metathesis reaction SiHCl3 + BH3 → SiH2Cl2 + BH2Cl in the gas phase / ωB97M-V//ωB97X-D3(BJ) / Eckart tunneling correction factor for the highest transition state at 100 °C: 1 / Eckart tunneling correction factor for the highest transition state at 200 °C: 1 / Eckart tunneling correction factor for the highest transition state at 300 °C: 1 / Eckart tunneling correction factor for the highest transition state at 400 °C: 1
bare C54-TiSi2(001), reaction Ru(tmm)(CO)3 → Ru(CO)3* + tmm* (Ru(tmm)(CO)3 = tricarbonyl(trimethylenemethane)ruthenium), 1.57 nm² cell / rev-vdW-DF2//r2SCAN+rVV10 (remark: not checked against measurements; the slab has a lower form) / reaction energy to the adsorbed products, relative to the separated reactants: -3.87 eV
dissociation of adsorbed Si2H6 into adsorbed SiH3SiH2 and H on (CH3)3CN-precovered Mo(110) (2.9 (CH3)3CN per nm²), slab area 1.75 × 10⁻¹⁴ cm² per cell / r2SCAN+rVV10//rev-vdW-DF2 (remark: the same calculation in rev-vdW-DF2 missed its lab check on clean surfaces' barriers; an adsorbed state may be short-lived; the saddle is mainly another motion than the bond's breaking) / reverse activation energy relative to the separately adsorbed products: 3.33 eV
antipolar orthorhombic (Pbca) HfO2 with Sn on 6.25% of the cation sites and uncompensated vacancies on 1.56% of the O sites, stress-free, one quasi-random Hf30Sn2O63 cell / LDA (remark: not checked against measurements) / shortest lattice parameter of the pseudocubic cell: 4.941 Å / pseudocubic lattice parameter bpc, with apc ≤ bpc ≤ cpc: 5.014 Å / longest pseudocubic axis: 5.183 Å
a-In-Ga-O (In:Ga = 2:1) containing an H_i defect, -1 charge state, OH with O bonded to In×3 (2.16/2.27/2.32 Å), d(H···O) = 1.75 Å to the next O / r²SCAN (remark: a learned potential made the glass; this method's wavenumbers just missed their lab check) / harmonic O-H stretching frequency: 3192 cm-1 / d_O-H: 0.991 Å / Bader charge of H: 0.60 e
diamond cubic Si (space group Fd-3m), In on Si's site next to interstitial C, in its lowest form at each charge / HSE06 / defect relaxation volume in charge state -1 at EF = E_VBM: 18.1 Å3 / relaxation volume of the defect with charge -1, electron chemical potential at the CBM: 21.0 Å3 / biaxial strain coefficient of the defect formation energy ((001) plane, tensile positive), lowest value over all orientations, charge state -1, Fermi energy at the valence-band edge: -227 meV/% / (dE_f/dε_∥)_max over orientations, (001) biaxial strain, tension positive, q = -1, EF = E_VBM: 35 meV/% / strain sensitivity of the defect formation energy under [110] uniaxial tensile stress, signed minimum over orientations (q = -1, Fermi level at VBM): -150 meV/% / maximum strain derivative of the defect formation energy over orientations, uniaxial tension along [110], charge state -1, Fermi level at the VBM: 73 meV/%
Co (space group P63/mmc), cleavage through a sheet of interstitial H in the (0001) plane, 19.12 H per nm² or 1 per primitive cell of the plane, neutral cell, cut between atomic planes 1.98 Å apart / PBEsol / change in relaxed cleavage energy per hydrogen atom (energy of segregation from the crystal to the cleaved surface, negative means embrittlement): -0.55 eV / relative change in relaxed W_sep vs. the pure crystal: -33.2 %
TaCl3I → TaCl3 + I (gas phase) / B2GP-PLYP-D3(BJ)//ωB97X-D3(BJ) (remark: not checked against measurements; includes a large, rough spin-orbit shift; a ground state's spin is unsure) / bond strength (BDE, 0 K): 3.09 eV
bare m-ZrO2(-111) surface, ordered monolayer of the carboxylic acid C11H5F17O2 (R-COOH → RCOO* + H*, R = 1H,1H,2H,2H-perfluorodecyl, H* on a surface anion) / BEEF-vdW on rev-vdW-DF2 geometries (remark: this kind of calculation missed its lab check) / packing density with the lower energy per molecule (2.25 vs. 3.38): 2.25 molecules/nm²
ion-pair dissociation of gaseous Mo(OH) into Mo⁺ and OH⁻ by electron impact / PBE0-D3(BJ)//ωB97X-D3(BJ) (remark: not checked against measurements) / thermodynamic threshold energy at 0 K: 9.09 eV
α-cristobalite SiO2(101) with 4.9 single silanols per nm², reaction O-Mo(NtBu)2(NMe2)* + H2O → O-Mo(NtBu)(NHtBu)(NMe2)(OH)* (addition across a double bond; following O-H* + Mo(NtBu)2(NMe2)2 → O-Mo(NtBu)2(NMe2)* + HNMe2; the grafted Mo is bonded to one O of the surface), 1.63 nm² cell / RPBE//r2SCAN+rVV10 (remark: not checked against measurements) / activation barrier from the adsorbed state: 1.44 eV / ETS − E(separated reactants): 1.57 eV / Ea,rev: 0.46 eV / overall reaction barrier, maximum energy rise from any state to a subsequent state: 1.57 eV
sinoite (disilicon dinitride oxide), H_i defect, charge 0, spin 1/2, about Cs symmetry, nucleus: O with 2 Si at 1.62 Å, 2.34 Å from the atom with the most spin / r2SCAN on HSE06 geometries (remark: this charge is never the stable one; in a test radical the isotropic part was over 25% off the all-electron value) / Fermi contact hyperfine coupling a_iso of ¹⁷O: -26.5 MHz / ¹⁷O anisotropic HFCC A_aniso (A∥ = A_iso + 2A_aniso): -6.17 MHz
aqueous cleavage of the Ge-Si bond of Ge(OSiH3)(SiH3)2-SiH3 (a cluster model of SiGe under its native oxide) by F⁻, 3 additional explicit water molecules, 1 M etchant, associative mechanism / PBE0-D3(BJ)/SMD//B3LYP-D4 (remark: this method missed its lab check) / complexation free energy at 25 °C (reactant complex minus separated reactants): 20.4 kJ/mol / G(first intermediate, adduct) − G(separated reactants) at 25 °C: 29.9 kJ/mol / G(INT2) − G(separated reactants) at 25 °C (bond broken, new group on the center): 152.1 kJ/mol / Gibbs free energy of TS3 (H transfer) relative to the separated reactants at 25 °C: 152.1 kJ/mol / relative free energy of the product complex (PC) at 25 °C, with the sum of the isolated reactants set to zero: 32.7 kJ/mol
glassy Si4O5N2, reaction Si-O + NH3 → Si-NH2 + H-O of one molecule with one Si-O bond, for one 1.65 Å Si–O bond selected for low transition-state energy, attacked Si coordinated by 2 O and 2 N, leaving O by 2 Si, Si–O–Si angle 91° / r2SCAN on r2SCAN+rVV10 geometries (remark: barely checked against measurements; a learned potential made the glass; probably about 0.2 eV too low, to judge by coupled cluster on molecules) / relative TS energy ΔETS (w.r.t. the gas-phase reactant and guest-free glass): 0.50 eV / activation energy Ea from the lowest-energy pre-reaction state at the bond: 0.59 eV
V_O–H complex with a single H in low-density a-InGaZnO4 (density 4.75 g/cm³), Ga-bound H in charge state 0, bond length 1.56 Å, min. H···O separation 2.77 Å / r²SCAN (remark: a learned potential made the glass) / Bader charge of H: -0.40 e
AlAs (space group F-43m), in tension along [100], other stresses relaxed / r²SCAN / length of the most stretched Al–As bond at 12.5% tensile strain: 2.515 Å / length of the most stretched Al–As bond at 15% tensile strain: 2.531 Å / length of the most stretched Al–As bond at 17.5% tensile strain: 2.548 Å / length of the most stretched Al–As bond at 20% tensile strain: 2.568 Å / length of the most stretched Al–As bond at 22.5% tensile strain: 2.588 Å / length of the most stretched Al–As bond at 25% tensile strain: 2.610 Å
a-In–Ga–Zn–O with cation ratio In:Ga:Zn = 1:4:1, O atom (bonded to 2 Ga and 1 Zn; 3.96 Å from the defect) at interstitial H (charge -1; as H on metal; nearest metals Ga at 1.6 Å, Ga at 2.5 Å, In at 2.7 Å, Ga at 2.9 Å and Ga at 3.4 Å) / r²SCAN (remark: such values missed their lab check; a learned potential made the glass; usually not the lowest form at this charge) / ¹⁷O quadrupolar coupling constant C_Q: 4.72 MHz / η (EFG): 0.46
5-atom copper cluster on oxygen-covered Ru(0001) (1/4 monolayer, hcp hollows, 2×2), lowest-energy geometry found, no chemical reaction with the support / PBEsol (remark: the same calculation in r2SCAN+rVV10 missed its lab check; rests on an intact structure that is metastable against reacting with the surface) / average adatom–adatom binding energy per atom of the cluster, isolated-adatom reference (positive = attractive): 0.36 eV / E_detach (one atom to an isolated adatom): 0.44 eV / formation energy per atom relative to the bulk metal: 0.56 eV / E_bind per atom, free-atom reference (positive = stable): 3.51 eV / energy cost of dividing into two surface-bound clusters with 3 and 2 atoms: 0.63 eV
gaseous BMe(OSiH3), name: methyl(siloxo)boron / ωB97M-V//ωB97X-D3(BJ) (remark: not checked against measurements) / adiabatic electron affinity EA_ad (anion undergoes rearrangement): 1.84 eV
2-atom Rh cluster on chlorinated monoclinic HfO2(-111), with 2.3 terminal Cl and 6.9 bridging Cl per nm², minimum-energy geometry found, adsorbate–surface reaction allowed / HSE06+D3(BJ)//r2SCAN+rVV10 (remark: the same calculation in r2SCAN+rVV10 missed its lab check; may include a change of the surface itself; an atom lies within the surface; it reacts with the surface, and a lower structure may well be missing) / average adatom–adatom binding energy per atom of the cluster, isolated-adatom reference (positive = attractive): 0.31 eV
1,3-diisopropyltriazene adsorbed on hydroxylated α-Al2O3(0001), with 15.3 bridging OH per nm², coverage 0.73 per nm², intact / r2SCAN+rVV10 / substrate deformation energy E_def,sub: 0.11 eV / molecular deformation energy on adsorption: 0.08 eV / adsorbate-surface interaction energy relative to the deformed fragments: -1.29 eV / dispersion component of the adsorption energy from the nonlocal correlation functional: -0.52 eV
second transition state in the aqueous cleavage of the Si-H bond of SiH(SiH3)2-H (a cluster model of silicon) by water, 3 further explicit waters, in pure water, associative path; at this point: Si-H breaks and 2 H transfers / ωB97M-V/SMD//B3LYP-D4 / Wiberg bond order between the central Si and the leaving H: 0.55 / central Si atomic charge (IAO): 0.48 e / intrinsic atomic orbital (IAO) charge of the departing hydrogen: -0.32 e
Al(CH3)3Cl(ads) on Al3Ta(110) with Al termination / optB88-vdW//rev-vdW-DF2 (remark: the same calculation in rev-vdW-DF2 missed its lab check) / formation energy (reference phases: Al(s), CH4(g), HCl(g), H2(g)): -0.76 eV
RuAl (CsCl-type) Σ9[1-10](221) STGB with Cl on Ru sites, boundary loaded with 3.75 solute atoms per nm² / PBEsol + Landauer transport (remark: the same calculation in r2SCAN missed its lab check on pure metals' clean boundaries; the solute changed the boundary's structure; may not be converged) / RA_doped − RA_clean: 0.935 fΩ m² / specific resistance: 1.75 fΩ m² / 1 − T̄ (T̄ = mean electron transmission probability): 70.8 % / specific Landauer conductance (per unit area): 0.4033 ×10¹⁵ S/m²
gas-phase reaction Hacac → CH3C(O)CHCCH2 + H2O, Hacac: acetylacetone (enol) / r2SCAN+rVV10//PBE0-D3(BJ) (remark: the same calculation in ωB97M-V missed its lab check on main-group barriers) / activation enthalpy at 298 K (one step): 367.7 kJ/mol
gas-phase dissociation Ru(dmbd)(CO) → Ru(dmbd) + CO, dmbd: 2,3-dimethylbutadiene / B2GP-PLYP-D3(BJ)//ωB97X-D3(BJ) (remark: not checked against measurements) / bond strength (BDE, 0 K): 2.45 eV
I abstraction from SiIN(C(CH3)(NCH3))(CH3)* by the Si-terminated NiSi2(111) surface to give SiN(C(CH3)(NCH3))(CH3)* and I* / RPBE//rev-vdW-DF2 (remark: not checked against measurements) / energy of reaction with all species adsorbed separately: -0.32 eV
palladium silicide (space group P-62m), V_Si defect, crystallographic site with 2 equivalent positions per conventional cell, oriented site-symmetry symbol -6.. / r²SCAN (remark: the crystal distorts easily, so it may depend on the cell) / ΔV_rel, 108-site supercell: -1.9 Å3
reaction ScCp2Cl(g) + 2 [AlI3]2(g) + 7 H2(g) → Al3Sc(s) + AlCl(g) + 2 CpH(g) + 12 HI(g) / ωB97M(2) with measured sublimation enthalpies and rev-vdW-DF2's formation energy of the solid (remark: the same calculation in ωB97M-V missed its lab check) / enthalpy of reaction at 298 K: 16.61 eV
bare Ir(111), Cl atom (bonded to Al, and to Ir of the surface) of intact adsorbed AlMeCl2, coverage 0.98 per nm² / PBEsol ΔSCF on r2SCAN+rVV10 geometries (remark: its lab check passed, but had no case like this) / Cl 2p3/2 BE (vs. EF, one-point calibration to experiment): 198.57 eV
an O vacancy near the interface of amorphous SiO2 on amorphous InGaZnO4 (model 2), 0.5 Å into the amorphous InGaZnO4 from interface 2, at a site bonded to 2 In + 1 Si / r²SCAN (remark: one site in one model; a metastable level in HSE06; the glass itself may hold the carrier; the same calculation in HSE06 missed its lab check) / defect level (+1/0) above EV of a-InGaZnO4: 1.12 eV
amorphous In-Ga-Zn oxide (In:Ga:Zn = 3:1:1), Zn atom (neighbours O at 1.96, 2.01 and 2.04 Å; H at 1.69 Å; nearest metal In at 3.10 Å; 1.69 Å from the defect) at an O vacancy holding two H (charge 0; as two H on metals; the missing O was bonded to 2 In and 2 Zn; nearest metals Zn at 1.9 Å, In at 2.2 Å, Zn at 2.5 Å, In at 2.5 Å and Zn at 3.0 Å) / LAK ΔSCF on r2SCAN geometries (remark: not checked against measurements; a learned potential made the glass) / Zn 2p XPS binding energy shift vs. the mean over Zn atoms in the defect-free film: -0.02 eV